First-principles data

We ran r2SCAN meta-GGA on HfRh5 [Cmmm, #65] and found that its distance from Hf to its farthest first-shell neighbor is 2.792 Å.